DFT results

| Compound | System | Functional | Remark | Result |
|---|---|---|---|---|
| bare Ni(111) substrate | ordered monolayer of the thiol C4H10S (R-SH → RS* + ½ H2, R = butyl), 5.5 molecules per nm², 2 per cell | rev-vdW-DF2 | not checked against measurements | energy change per molecule on reaction of the gas with the uncoated surface (negative if energy is released) -1.92 eV; energy change per unit area on reaction of the gas with the uncoated surface (negative if energy is released) -10.5 eV/nm²; substrate work function before coating 5.37 eV |
| amorphous SiO2 of ordinary density, built by bond switching | reaction Si-O + H2O → Si-OH + H-O of one molecule with one Si-O bond, at one 1.61 Å bond picked as typical, with the attacked Si bonded to 4 O, and the leaving O to 2 Si at an angle of 166° to the bond | r²SCAN+rVV10 | the glass is a bond-switching model; the highest of 2 saddles; rough, as the saddle's unstable mode wasn't resolved; the attacked bond doesn't fully break; a higher saddle may lie on the way | zero-point energy correction to the transition-state energy relative to the free gas and the empty glass 0.08 eV |
| hydroxylated monoclinic ZrO2(-111), with 4.5 bridging OH per nm² | reaction O-H* + Hf(NMe2)4 → O-Hf(NMe2)3* + HNMe2 (Hf(NMe2)4 = tetrakis(dimethylamido)hafnium) at a full inhibitor layer of aniline (bound by aniline + OH* → C6H6N* + H2O; 2.3 per nm²), 1.33 nm² cell | ωB97M-V//r²SCAN+rVV10 | not checked against measurements; the top may be a constrained point on the way into the layer | saddle-point energy relative to the isolated reactants -0.59 eV; ΔE_TS = E_TS(with inhibitor) − E_TS(without inhibitor), best site on each surface 2.05 eV |
| breakup of surface-bound TiCl3 into surface-bound TiCl2 and Cl fragments on (021)-oriented, Si-terminated C49 TiSi2 (crystal axes chosen so that a < c < b) | - | harmonic transition-state theory on rev-vdW-DF2 | this method missed its lab check on barriers; the surface itself rearranges | log10 of the forward rate constant in s⁻¹ at 200 °C 8.2; log10 of the forward rate constant in s⁻¹ at 300 °C 9.0; log10 of the forward rate constant in s⁻¹ at 400 °C 9.6; 300 °C reverse rate constant per site at unit coverages, log10(k/s⁻¹) 7.1 |
| Ge | C_Ge, neutral, 1e20 defects/cm³ | PBEsol (partly with r²SCAN force constants) + T-matrix and Boltzmann transport | the same calculation in r2SCAN missed its lab check; the host's gap nearly or wholly closes in this functional; sensitive to a small gap between the defect's levels | mode-averaged phonon-defect scattering rate at ν = 0.5 THz 0.011 ns⁻¹; mode-averaged phonon-defect scattering rate at ν = 1 THz 0.21 ns⁻¹; mode-averaged phonon-defect scattering rate at ν = 1.5 THz 2.1 ns⁻¹; mode-averaged phonon-defect scattering rate at ν = 2 THz 18 ns⁻¹; mode-averaged phonon-defect scattering rate at ν = 3 THz 62 ns⁻¹; mode-averaged phonon-defect scattering rate at ν = 4 THz 14 ns⁻¹ |
| Σ3 (55-7)/(-1-13)[1-10] asymmetric tilt grain boundary in fcc Al | - | DFT (PBEsol) | not checked against measurements; a lower structure may exist | work of separation (W_sep) 1.76 J/m² |
| B substituting for Si at the (011) twin boundary in MnP-type NiSi | 3.01 solute atoms per nm² | DFT (r2SCAN) | - | minimum B-Ni distance 2.06 Å; minimum B-Si distance 2.41 Å; net atomic charge of the B solute from Bader analysis -0.19 e; GB expansion along the plane normal, referenced to the clean GB -0.19 Å |
| CHCHCHCHCHO* dissociation to CHCHCHCCHO* + H* at the (111) surface of iridium | - | RPBE//rev-vdW-DF2 | not checked against measurements | ΔE_r (each adsorbed species calculated separately) -0.27 eV |